DFT results

* hexagonal LaZr₃₅ (P-6m2, no. 187), dilute La dopant: r²SCAN heat of solution of the dopant 0.78 eV, heat of solution of the dopant at saturation 0.78 eV, change of volume by one atom of the dopant 8.9 Å³, binding energy of the dopant with a vacancy 0.48 eV
* (201) orthorhombic CoPtP surface (Pnma, no. 62), no spin: r²SCAN work function 5.2 eV
* tetragonal Zr₂ZnGa₅ (I4/mmm, no. 139): r²SCAN magnetic moment 0.0 μB/atom
* (011) lambda-PrBO₃ surface: r²SCAN (remark: 4f levels left out) ionization potential 5.7 eV
* (11-20) trigonal Sc₂TeO₆ surface (P321, no. 150): r2SCAN+rVV10 (remark: from the mean of two faces 0.8 eV apart) semilocal ionisation energy 7.17 eV, semilocal electron affinity 3.44 eV
* Cd2Al2O5 (Ima2), (010) surface: r²SCAN ionization potential 6.2 eV
* (0001) rhombohedral Bi₂SnS₄ surface (R-3m, no. 166): r²SCAN ionization potential 6.2 eV
* (11-22) trigonal Hf₃Nb₆C₈ surface (P-31m, no. 162): RPBE adsorption energy of H by RPBE -0.52 eV, adsorption energy of N by RPBE -1.35 eV, adsorption energy of H less that of N by RPBE 0.83 eV
* CuReO4 (P3121): HSE calculated least direct gap 2.71 eV
* tetragonal TiWMn₂Fe₂Si₂ (I-42d, no. 122): r²SCAN magnetic moment 0.0 μB/atom
* tetragonal Ta₂Mo₇S₂ (I4/mmm, no. 139): r2SCAN+rVV10 volume 16 Å³/atom
* hexagonal KSc₅O₂ (P-6m2, no. 187): r²SCAN bulk modulus 71 GPa